## Na3BiO4 (space group P2/c)
r2SCAN results
heat of formation: -1.53 eV per atom
measured: formation enthalpy = -288 kcal/mol, or -1.56 eV/atom (298 K)

## LiRaF3 (space group Pm-3m)
r2SCAN0 results
heat of formation: -3.81 eV per atom

## Cu1 Ga1 Ge1 S4 (space group P2, monoclinic)
r2SCANh results
heat of formation: -0.59 eV per atom

## Cr1 Na1 O6 Ti2 (space group C2/m, monoclinic)
r2SCAN+rVV10 results
heat of formation: -2.90 eV per atom

## CuFeO(PO4) (space group C2/c)
r2SCANh results
heat of formation: -1.86 eV per atom

## Rb2V4O9 (space group C2)
r2SCAN results
heat of formation: -2.59 eV per atom

## Fe1 Si1 Ti1 (space group Pnma, orthorhombic)
r2SCAN results
heat of formation: -0.60 eV per atom

## LiMg2MnO4 (space group Cmce)
PBE results
heat of formation: -2.27 eV per atom

## Zr4NiP (space group P4/mcc)
r2SCAN results
heat of formation: -0.70 eV per atom

## Ba1 Cu2 O4 (space group Fmmm, orthorhombic)
r2SCAN results
heat of formation: -1.44 eV per atom

## wurtzite zinc oxide
PBE results
heat of formation: -1.43 eV per atom
measured: formation enthalpy = -83.2 kcal/mol (wurtzite)

## Al1 Eu2 F7 (space group P2_1/c, monoclinic)
PBE results
heat of formation: -3.65 eV per atom

## MnCr2I6 (space group Pnnm)
r2SCAN+U+rVV10 results
heat of formation: -0.61 eV per atom

## GdCl3 (space group P63/m)
r2SCAN+rVV10 results
heat of formation: -2.69 eV per atom
measured: formation enthalpy = -2.661 eV/atom (298 K)

## Cd1 Rb2 S10 Si4 (space group I-4, tetragonal)
r2SCAN+rVV10 results
heat of formation: -0.98 eV per atom

## C1 Hf3 Ir3 Ta2 (space group P6_3/mcm, hexagonal)
r2SCAN results
heat of formation: -0.85 eV per atom